First-principles data

When reacted acetone (turned into C4H9O (with CH3 from the slab, on Si)) on α-cristobalite SiO2(101) slab terminated by 2.4 Me3SiO and 2.4 OH groups per nm² of surface (at a coverage of 0.61/nm²) is calculated with r2SCAN on r2SCAN+rVV10 geometries (remark: one of several forms of this termination; other products may be lower), the adsorbate-induced vacuum level shift relative to the adsorbate-free surface is 0.11 eV.